{"formula": "(111) facet of NiSi, Ni/Si-terminated, with adsorbed CHC", "case": "1.16 nm² of surface per periodic cell", "xc": "RPBE//rev-vdW-DF2", "remark": "not checked against measurements; the surface itself rearranges", "mean formation energy per adsorbate (10.4 per nm², against CH4(g) and H2(g)) [eV]": 4.43}
{"formula": "BH/Rh(211)", "case": "1.07 nm² of surface per periodic cell", "xc": "r2SCAN+rVV10//rev-vdW-DF2", "remark": "the slab's lower magnetic state isn't used", "mean formation energy per adsorbate (0.9 per nm², against BH3(g) and H2(g)) [eV]": -2.70, "mean formation energy per adsorbate (3.7 per nm², against BH3(g) and H2(g)) [eV]": -2.50, "mean formation energy per adsorbate (5.6 per nm², against BH3(g) and H2(g)) [eV]": -2.41, "mean formation energy per adsorbate (11.2 per nm², against BH3(g) and H2(g)) [eV]": -2.15, "mean formation energy per adsorbate (16.9 per nm², against BH3(g) and H2(g)) [eV]": -1.96, "mean formation energy per adsorbate (18.7 per nm², against BH3(g) and H2(g)) [eV]": -1.89}
{"formula": "SiF/Ir(111)", "case": "1.03 nm² of surface per periodic cell", "xc": "r2SCAN+rVV10//rev-vdW-DF2", "remark": "the surface itself rearranges; at best metastable in rev-vdW-DF2; a forced packing, past saturation", "mean formation energy per adsorbate (15.5 per nm², against HF(g), SiH4(g) and H2(g)) [eV]": -1.98}
{"formula": "an adlayer of EtCp on Si-terminated CoSi2(111)", "case": "1.12 nm² cell", "xc": "optB88-vdW//rev-vdW-DF2", "remark": "not checked against measurements", "mean formation energy per adsorbate (0.9 per nm², against CH4(g) and H2(g)) [eV]": 6.36, "mean formation energy per adsorbate (1.8 per nm², against CH4(g) and H2(g)) [eV]": 6.41, "mean formation energy per adsorbate (2.7 per nm², against CH4(g) and H2(g)) [eV]": 6.41, "mean formation energy per adsorbate (3.6 per nm², against CH4(g) and H2(g)) [eV]": 6.54}
{"formula": "(110) facet of RuAl, Al/Ru-terminated, with adsorbed NH", "case": "1.01 nm² of surface per periodic cell", "xc": "r2SCAN+rVV10//rev-vdW-DF2", "remark": "not checked against measurements; the slab's lower magnetic state isn't used", "mean formation energy per adsorbate (1.0 per nm², against NH3(g) and H2(g)) [eV]": -0.63, "mean formation energy per adsorbate (3.9 per nm², against NH3(g) and H2(g)) [eV]": -0.62, "mean formation energy per adsorbate (5.9 per nm², against NH3(g) and H2(g)) [eV]": -0.57, "mean formation energy per adsorbate (7.9 per nm², against NH3(g) and H2(g)) [eV]": -0.51, "mean formation energy per adsorbate (9.9 per nm², against NH3(g) and H2(g)) [eV]": -0.45, "mean formation energy per adsorbate (11.8 per nm², against NH3(g) and H2(g)) [eV]": -0.38}
{"formula": "atomic Si adsorbed on Si/Ti-terminated Ti5Si3(0001)", "case": "1.44 nm² of surface per periodic cell", "xc": "optB88-vdW//rev-vdW-DF2", "remark": "not checked against measurements; lies above a mixture of thinner and denser layers in rev-vdW-DF2; its magnetic state may differ from rev-vdW-DF2's", "mean formation energy per adsorbate (14.6 per nm², against SiH4(g) and H2(g)) [eV]": -0.23}
{"formula": "an adlayer of N(CH3)2 on Al/Sc-terminated Al3Sc(111)", "case": "1.16 nm² cell", "xc": "r2SCAN+rVV10//rev-vdW-DF2", "remark": "not checked against measurements; the surface itself rearranges; at best metastable in rev-vdW-DF2; may be far too high, as forms that rebuild the surface were set aside", "mean formation energy per adsorbate (6.9 per nm², against CH4(g), NH3(g) and H2(g)) [eV]": 2.07}
{"formula": "adsorbed OH on the Ru/Si-terminated (110) surface of CsCl-type RuSi", "case": "0.97 nm² of surface per periodic cell", "xc": "optB88-vdW//rev-vdW-DF2", "remark": "not checked against measurements; the surface itself rearranges", "mean formation energy per adsorbate (14.4 per nm², against H2O(g) and H2(g)) [eV]": -0.45}
{"formula": "W(110) bearing a Cp adlayer", "case": "1.78 nm² of surface per periodic cell", "xc": "r2SCAN+rVV10//rev-vdW-DF2", "remark": "not checked against measurements; a forced packing, past saturation", "mean formation energy per adsorbate (4.5 per nm², against CH4(g) and H2(g)) [eV]": 5.00}
{"formula": "overlayer of CHC on the TiSi2(131) slab terminated by both Si and Ti atoms (Strukturbericht C54, bulk axes a < b < c)", "case": "1.11 nm² of surface per periodic cell", "xc": "r2SCAN+rVV10//rev-vdW-DF2", "remark": "not checked against measurements", "mean formation energy per adsorbate (0.9 per nm², against CH4(g) and H2(g)) [eV]": 2.72, "mean formation energy per adsorbate (1.8 per nm², against CH4(g) and H2(g)) [eV]": 2.71, "mean formation energy per adsorbate (2.7 per nm², against CH4(g) and H2(g)) [eV]": 2.79, "mean formation energy per adsorbate (4.5 per nm², against CH4(g) and H2(g)) [eV]": 2.99, "mean formation energy per adsorbate (5.4 per nm², against CH4(g) and H2(g)) [eV]": 3.09}
{"formula": "(100) facet of CoSi, Co/Si-terminated, with adsorbed NH2", "case": "1.17 nm² of surface per periodic cell", "xc": "RPBE//rev-vdW-DF2", "remark": "not checked against measurements", "mean formation energy per adsorbate (0.9 per nm², against NH3(g) and H2(g)) [eV]": -0.54, "mean formation energy per adsorbate (3.4 per nm², against NH3(g) and H2(g)) [eV]": -0.41, "mean formation energy per adsorbate (5.1 per nm², against NH3(g) and H2(g)) [eV]": -0.32, "mean formation energy per adsorbate (6.8 per nm², against NH3(g) and H2(g)) [eV]": -0.08}
{"formula": "(CH3)3CN adlayer on the N-terminated ε-TaN(10-11) surface", "case": "1.96 nm² of surface per periodic cell", "xc": "r2SCAN+rVV10//rev-vdW-DF2", "remark": "not checked against measurements", "mean formation energy per adsorbate (0.5 per nm², against CH4(g), NH3(g) and H2(g)) [eV]": 0.73, "mean formation energy per adsorbate (1.0 per nm², against CH4(g), NH3(g) and H2(g)) [eV]": 0.71, "mean formation energy per adsorbate (1.5 per nm², against CH4(g), NH3(g) and H2(g)) [eV]": 0.72, "mean formation energy per adsorbate (2.0 per nm², against CH4(g), NH3(g) and H2(g)) [eV]": 0.73, "mean formation energy per adsorbate (2.6 per nm², against CH4(g), NH3(g) and H2(g)) [eV]": 0.81, "mean formation energy per adsorbate (3.1 per nm², against CH4(g), NH3(g) and H2(g)) [eV]": 0.92}
{"formula": "adsorbed layer of CH3O on Al-terminated Al3Ta(110)", "case": "1.4 nm² of surface per periodic cell", "xc": "r2SCAN+rVV10//rev-vdW-DF2", "remark": "not checked against measurements", "mean formation energy per adsorbate (0.7 per nm², against CH4(g), H2O(g) and H2(g)) [eV]": -0.38, "mean formation energy per adsorbate (2.9 per nm², against CH4(g), H2O(g) and H2(g)) [eV]": -0.46, "mean formation energy per adsorbate (4.3 per nm², against CH4(g), H2O(g) and H2(g)) [eV]": -0.39, "mean formation energy per adsorbate (5.7 per nm², against CH4(g), H2O(g) and H2(g)) [eV]": -0.34, "mean formation energy per adsorbate (7.2 per nm², against CH4(g), H2O(g) and H2(g)) [eV]": -0.26, "mean formation energy per adsorbate (8.6 per nm², against CH4(g), H2O(g) and H2(g)) [eV]": -0.20}
{"formula": "atomic N adlayer on Pt(111)", "case": "1.29 nm² of surface per periodic cell", "xc": "optB88-vdW//rev-vdW-DF2", "mean formation energy per adsorbate (11.7 per nm², against N2(g)) [eV]": 1.29, "mean formation energy per adsorbate (14.8 per nm², against N2(g)) [eV]": 1.52}
{"formula": "(100) facet of TiN, N/Ti-terminated, with adsorbed CH3O", "case": "1.07 nm² of surface per periodic cell", "xc": "RPBE//rev-vdW-DF2", "remark": "not checked against measurements", "mean formation energy per adsorbate (9.3 per nm², against CH4(g), H2O(g) and H2(g)) [eV]": 0.92, "mean formation energy per adsorbate (10.2 per nm², against CH4(g), H2O(g) and H2(g)) [eV]": 1.11, "mean formation energy per adsorbate (11.2 per nm², against CH4(g), H2O(g) and H2(g)) [eV]": 1.30}
{"formula": "NH/Mo(111)", "case": "1.2 nm² of surface per periodic cell", "xc": "r2SCAN+rVV10//rev-vdW-DF2", "remark": "the surface itself rearranges; at best metastable in rev-vdW-DF2", "mean formation energy per adsorbate (15.0 per nm², against NH3(g) and H2(g)) [eV]": -0.43}